Computed values

When a substitutional Ge impurity at the N site (Ge_N) in beta-Si₃N₄ (N site type: 3 × Si at mean 1.74 Å, spin polarization 1 μB at q = -2 and 0 μB at q = -3) is calculated with HISS (remark: it has rearranged away from the named sites; one charge is never the lowest (negative U); such values missed their lab check), the emission width at 0 K (hole capture at charge -3) is 0.82 eV.
When a substitutional Nb impurity at the Si site (Nb_Si) in 4H-SiC (Si_k site, net magnetic moment 0 μB when the charge is +1 and 1 μB when it is 0) is calculated with HISS (remark: such values missed their lab check), the emission width at 0 K (electron capture at charge +1) is 0.37 eV and the emission width at 0 K (hole capture at charge 0) is 0.39 eV.
When a substitutional Zn impurity at the Si site (Zn_Si) in sinoite (Si₂N₂O) (N↑ − N↓ equivalent to 1 μB at q = -1 and 0 μB at q = -2) is calculated with hybrid DFT (HSE06) (remark: such values missed their lab check), the emission width at 0 K (electron capture at charge -1) is 0.64 eV.
We ran hybrid DFT (HSE06) on a substitutional Ru impurity at the Hf site (Ru_Hf) in monoclinic HfO₂ (P2₁/c) (N↑ − N↓ equivalent to 2 μB at q = 0 and 1 μB at q = -1) (remark: the host also self-traps holes; such values missed their lab check) and found that its emission width at 0 K (hole capture at charge -1) is 0.51 eV.
When a substitutional Pd impurity at the Si site (Pd_Si) in alpha-quartz SiO₂ (P3₂21) (μ_tot(q = -1) = 1 μB, μ_tot(q = -2) = 0 μB, q = -1 in a metastable atomic configuration) is calculated with DD-r2SCAN (remark: a lower state was found; such values missed their lab check), the emission width at 0 K (electron capture at charge -1) is 0.57 eV and the emission width at 0 K (hole capture at charge -2) is 0.59 eV.
When a substitutional Cl dopant (Cl_Si) in diamond cubic Si (N↑ − N↓ equivalent to 1 μB at q = +2 and 0 μB at q = +1) is calculated with HISS (remark: the spin is unsure; may be a broken-symmetry spin state; such values missed their lab check), the emission width at 0 K (electron capture at charge +2) is 0.09 eV and the emission width at 0 K (hole capture at charge +1) is 0.07 eV.
We ran DFT (r2SCAN) on the F-vacancy pair (F_N–V_Ga) in wurtzite GaN (N↑ − N↓ equivalent to 1 μB at q = 0 and 0 μB at q = -1) (remark: such values missed their lab check) and found that its emission width at 0 K (electron capture at charge 0) is 0.40 eV and its emission width at 0 K (hole capture at charge -1) is 0.30 eV.
When a substitutional S impurity at the O site (S_O) in monoclinic ZrO₂ (P2₁/c) (O site type: 3 × Zr at mean 2.09 Å, spin polarization 1 μB at q = +1 and 0 μB at q = 0) is calculated with DD-r2SCAN (remark: it has rearranged away from the named sites; one charge is never the lowest (negative U); the host also self-traps holes; such values missed their lab check), the emission width at 0 K (hole capture at charge 0) is 0.46 eV.
When a substitutional Ga impurity at the Al site (Ga_Al) in alpha-Al₂O₃ (R3̄c) (N↑ − N↓ equivalent to 1 μB at q = -1 and 0 μB at q = -2) is calculated with hybrid DFT (HSE06) (remark: one charge is never the lowest (negative U); such values missed their lab check), the emission width at 0 K (hole capture at charge -2) is 0.70 eV.
We ran HISS on a substitutional Te impurity at the O site (Te_O) in monoclinic Ga₂O₃ (O site type: 3 × Ga at mean 1.91 Å, spin polarization 1 μB at q = +1 and 0 μB at q = 0) (remark: one charge is never the lowest (negative U); the host also self-traps holes; such values missed their lab check) and found that its emission width at 0 K (hole capture at charge 0) is 0.46 eV.